Formula; System; Functional; Remark; Electronic reaction energy [eV]; Reaction free energy with each gas at 1 bar (200 °C) [eV]; Reaction free energy with each gas at 1 bar (300 °C) [eV]; Reaction free energy with each gas at 1 bar (400 °C) [eV]
the reaction Ti(C6H6)2(g) + 3/2 [AlI3]2(g) + 9/2 H2(g) → Al3Ti(s) + 2 C6H6(g) + 9 HI(g); -; optB88-vdW//rev-vdW-DF2; this method missed its lab check, putting depositions too far uphill; 8.84; 5.79; 5.21; 4.64
the reaction Ni(Me-amd)2(g) + 3 SiH2I2(g) → NiSi(s) + 2 CH3NC(CH3)NCH2(g) + 2 SiHI3(g) + 3 H2(g); Me-amd: N,N'-dimethylacetamidinate; rev-vdW-DF2; this method missed its lab check, putting depositions too far uphill; 0.60; -1.51; -1.87; -2.24
reaction 2 MoO2Br2(g) + SiH(CH3)3(g) → Mo(s) + MoOBr2(g) + SiBr2(g) + 3 CO(g) + 5 H2(g); -; rev-vdW-DF2; this method missed its lab check, putting depositions too far uphill; 9.54; 4.00; 3.05; 2.10
MoCl4(g) + 4 SiH3CH3(g) → MoSi2(s) + 2 SiCl2(g) + 6 H2(g) + 4 CH3(g); -; RPBE//rev-vdW-DF2; this method missed its lab check, putting depositions too far uphill; 7.32; 2.47; 1.61; 0.74
the reaction Ni(iPr-amd)2(g) + 2 SiH3CH3(g) → NiSi2(s) + 2 CH3CH(CH3)NCCH2(g) + 2 CH3CN(g) + 2 C2H2(g) + 9 H2(g); iPr-amd: N,N'-diisopropylacetamidinate; r2SCAN+rVV10//rev-vdW-DF2; this method missed its lab check, putting depositions too far uphill; 12.48; 2.60; 0.92; -0.78
reaction Sc(Me-amd)Cp2(g) + 2 [AlI3]2(g) + 5 H2(g) → Al3Sc(s) + AlCp(g) + CpH(g) + CH3NCCH2(g) + HCN(g) + 12 HI(g); Me-amd: N,N'-dimethylacetamidinate; optB88-vdW//rev-vdW-DF2; this method missed its lab check, putting depositions too far uphill; 20.46; 13.82; 12.62; 11.44
reaction RuOF4(g) + 3 CH3OH(g) → Ru(s) + 2 CF2O(g) + CO2(g) + 6 H2(g); -; optB88-vdW//rev-vdW-DF2; this method missed its lab check, putting depositions too far uphill; -0.58; -4.37; -4.92; -5.49
reaction Al3Sc(s) + AlI3(g) → ScI3(s) + 4 Al(s); -; optB88-vdW//rev-vdW-DF2; this method missed its lab check, putting depositions too far uphill; -1.82; -0.96; -0.79; -0.63
the reaction Ru(chd)(CO)3(g) + 8 Al(CH3)3(g) → RuAl6(s) + 2 AlH(CH3)2(g) + C6H6(g) + 3 CO(g) + 20 CH3(g); chd: 1,3-cyclohexadiene; RPBE//rev-vdW-DF2; this method missed its lab check, putting depositions too far uphill; 34.17; 21.17; 18.89; 16.64
reaction 69/4 Mo3Si(s) + Mo(C6H6)2(g) → 23/4 Mo5Si3(s) + 12 Mo2C(s) + 6 H2(g); -; optB88-vdW//rev-vdW-DF2; this method missed its lab check, putting depositions too far uphill; -4.67; -9.25; -9.89; -10.55
the reaction Si2Cl6(g) → 1/2 Si(s) + 3/2 SiCl4(g); -; r2SCAN+rVV10//rev-vdW-DF2; not checked against measurements; -0.16; -0.42; -0.46; -0.51
reaction SiH3N(CH3)2(g) → 1/4 Si3N4(s) + 1/4 SiC(s) + H2(g) + 7/4 CH4(g); -; optB88-vdW//rev-vdW-DF2; not checked against measurements; -3.00; -3.87; -4.04; -4.19